Computed values

Formula	Case	Theory	Remark	Result
the reaction MoO2Br2* → MoO2Br* + Br* on Si-terminated Mo3Si(110) precovered with 7.4 CH3 per nm²	1.35 nm² cell	RPBE//rev-vdW-DF2	the surface itself rearranges; the layer rearranges into a higher form than its reference, and a lower one may exist; the layer has a lower arrangement that the search missed; the reactant is unbound in this method, so this means little	ETS − EIS, with the adsorbed reactant as initial state 0.81 eV
Ir(cod)Cp adsorbed on Ir(211) precovered with 1.6 (Cp) per nm²	1.82 nm² cell, cod: 1,5-cyclooctadiene	optB88-vdW//rev-vdW-DF2	the same calculation in rev-vdW-DF2 missed its lab check on clean surfaces	formation energy (against Ir(cod)Cp(g)) -3.12 eV; ΔΔE_ads vs. clean surface (positive = weaker binding) 0.84 eV
Al/Ru-terminated RuAl(110) surface with adsorbed Ru(CH3C(O)CHC(CH2)O)	-	RPBE//rev-vdW-DF2	the same calculation in rev-vdW-DF2 missed its lab check	ΔE_form (ref. Ru(s), CH4(g), H2O(g), H2(g)) 7.49 eV
hexagonal GaN	substitutional Nb impurity at the Ga site, minimum-energy configuration at every charge state	HSE06	not checked against measurements	transition level ε(+2/+1) measured from the VBM 2.35 eV; pressure coefficient of the (+2/+1) transition level relative to the valence band maximum -4 meV/GPa; pressure coefficient of EC − ε(+2/+1) 42 meV/GPa
2-atom Sn cluster on bare C54 TiSi2, (001) face	lowest-energy structure found, unreacted with the surface	RPBE	the same calculation in r2SCAN+rVV10 missed its lab check; the thin slab distorts; the surface is metastable, as it has a lower form	average adatom–adatom binding energy per atom of the cluster, isolated-adatom reference (positive = attractive) -0.04 eV; E_detach (one atom to an isolated adatom) -0.08 eV; average binding energy per atom of the supported cluster, free-atom reference (positive = bound) 3.29 eV
clean Mo(110)	C atom (bonded to H, 2 C and Mo; one of 4 alike) of intact adsorbed Mo(C6H6)2, coverage = 0.89/nm2	r2SCAN ΔSCF on r2SCAN+rVV10 geometries	its lab check passed, but had no case like this; partly dissociated, with a bond stretched by over 18%	C 1s core-level binding energy relative to EF (calibrated against one experimental peak) 283.98 eV
(101) facet of anatase TiO2, fluorinated with 10.3 F per nm²	reaction Ti* + 4 F* + H(Me2amd)(g) → Ti vacancy + TiF3(Me2amd)(g) + HF(g) (Me2amd = N,N'-dimethylacetamidinate) at a top Ti atom (originally bonded to 4 O and 2 F), surface unit cell of 1.16 nm²	rev-vdW-DF2//r2SCAN+rVV10	r2SCAN+rVV10 missed its lab check on which materials etch	overall reaction energy, normalized per atom removed 3.30 eV
hydroxylated (1-102) surface of α-Al2O3 at OH coverages of 4.1 nm⁻² (terminal) and 4.1 nm⁻² (bridging)	band of the rock of CH3 bonded to Si (mixed with the antisymmetric Si-C stretch of CH3 bonded to Si; the 2nd highest in wavenumber of 3 such; 2 modes per cell) at the reacting site after the step O-H* + SiMe3(NMe2) → O-SiMe3* + HNMe2, 1.2 nm² supercell	PBEsol	such values missed their lab check in r2SCAN+rVV10; the product may have lower forms	intensity-weighted band centre (harmonic) 733 cm-1
amorphous InGaZnO4 of low density (5.24 g/cm³)	H atom (neighbours Zn at 1.72 Å (which has 3 O), In at 1.91 Å (3 O); nearest O at 2.70 and 2.79 Å) at an O vacancy holding one H (charge 0; as H on metal; the missing O was bonded to 1 In, 1 Ga and 1 Zn; nearest metals In at 1.5 Å, Ga at 1.8 Å, Zn at 2.2 Å, Zn at 3.4 Å and Zn at 3.5 Å)	LAK on r2SCAN geometries	not checked against measurements; a learned potential made the glass; this form is never the stable one in HSE06	¹H isotropic hyperfine parameter a 334 MHz; principal ¹H hyperfine coupling constant of least magnitude 331 MHz; ¹H HFCC (intermediate-magnitude principal component) 334 MHz; principal hyperfine parameter Aii of ¹H (largest in magnitude) 337 MHz
wet-etch step in which aqueous F⁻ breaks the In-N bond of the InN cluster model InF2(H2O)-NHIn(OH)2(H2O)	3 extra explicit H2O, [etchant] = 1 M, incoming ligand coordinates to the metal first	ωB97M-V/SMD//B3LYP-D4	this method missed its lab check; includes the metal's uptake of water; the metal may hold too few waters; forms with a further bridge, which can be much lower, were left out	ΔGRC relative to isolated reactants (T = 25 °C) -42.0 kJ/mol; ΔG‡(TS1) vs. separated reactants (In–F formation, 25 °C) -12.3 kJ/mol; Gibbs energy with respect to the infinitely separated reactants of the intermediate with the bond intact and a new group other than water coordinated to the metal at 25 °C -51.2 kJ/mol; ΔG(isolated reactants → transition state 2) for cleavage of the In–N bond at 25 °C 25.4 kJ/mol; G(product complex) − G(separated reactants) at 25 °C -57.3 kJ/mol
GeSe2 in the amorphous state	reaction Se-Se + HBr → Se-Br + H-Se of one molecule with one Se-Se bond, at one 2.41 Å bond picked for a low transition state, with the attacked Se bonded to 1 Ge and 1 Se, and the leaving Se to 1 Ge and 1 Se at an angle of 86° to the bond	r2SCAN+rVV10	this method missed its lab check on reaction energies; a learned potential made the glass	ΔEr with respect to the isolated gas molecule and the empty glass host (exothermic if < 0) 0.60 eV
fluorinated m-ZrO2(-111) with 18.0 F/nm²	ligand transfer F* + AlCl(CH3)2 → Cl* + AlF(CH3)2, which hands Cl to a top Zr atom (originally bonded to 5 F and 3 O; already with 1 Cl in place of as many F), surface unit cell of 1.33 nm²	transition-state theory on RPBE//r2SCAN+rVV10	r2SCAN+rVV10 missed its lab check on barriers; a lower path may exist; the starting surface has a lower form; the surface is metastable, as it has a lower form	log10 of the pseudo-first-order rate constant in s⁻¹ per free site, from the gas at 1 Torr and 250 °C -10.8; log10 of the pseudo-first-order rate constant in s⁻¹ per free site, from the gas at 1 Torr and 350 °C -9.2
zincblende InP	Hf diffusing interstitially, path: the lowest for long-range travel, charge +2	HSE06	the same calculation in r2SCAN missed its lab check	pressure derivative of the migration barrier, dE_m/dP -4.0 Å^3; minimum ∂Em/∂ε_biax over orientations, (001) plane, tensile strain positive 13 meV/%; rate of change of the diffusion barrier with equibiaxial tensile strain in the (001) plane, highest value over orientations 21 meV/%; min. dE_m/dε over orientations (uniaxial stress ∥ [110], tensile ε > 0) -19 meV/%; highest change in migration barrier per unit tensile strain over all orientations, uniaxial stress along [110] 32 meV/%
gas-phase ligand exchange Cu(hfac)(vtms) + BH3 → CuH(vtms) + BH2OC(CF3)(CHC(CF3)(O))	hfac: hexafluoroacetylacetonate, vtms: vinyltrimethylsilane, SiC5H12	r2SCAN-D4//ωB97X-D3(BJ)	not checked against measurements	enthalpy change from reactants to products at 298 K 32.4 kJ/mol
hydroxylated β-Ga2O3(010), with 5.8 terminal OH and 5.8 bridging OH per nm²	surface O atom (bonded to H and Ga, and to Zr of the adsorbate; accepting an H bond from O; 0.6 Å below the adsorbate-free surface's top heavy atom) beside the adsorbed product of the step O-H* + Zr(NMe2)4 → O-Zr(NMe2)3* + HNMe2, coverage 0.73 per nm²	r2SCAN ΔSCF on r2SCAN+rVV10 geometries	its lab check passed, but had no case like this; the product may have lower forms	O 1s core-level binding energy (CLBE, from the surface's pre-adsorption vacuum level, aligned to one measured peak) 536.34 eV; EB(O 1s) − EB(substrate O 1s) 0.60 eV; initial-state part of BE(O 1s) − BE(substrate O 1s) 0.00 eV; final-state contribution to the O 1s core-level shift relative to the substrate peak 0.60 eV
Bi-doped diamond (Fd-3m) with [Bi] = 5.5×10²¹ cm⁻³ (3.12 at.% on C sites)	non-SOC calculation, ordered array of neutral impurities, host at its undoped r2SCAN lattice constants	TASK on r2SCAN geometries	not checked against measurements; its carriers are neither clearly free nor bound	mean energy of the Bi s level in the conduction band (above the valence band edge) 4.02 eV; bottom of the Bi s level in the conduction band (above the valence band edge) 3.53 eV; top of the Bi s level in the conduction band (above the valence band edge) 4.40 eV; filling of the Bi s level in the conduction band 27 %; share on Bi of the Bi s level in the conduction band 34 %